First-principles data

Cd1 Pb2 Se1 Te2 (I4mm) by PET-MAD-S 1.6 (machine-learned potential) => formation energy -0.52 eV per atom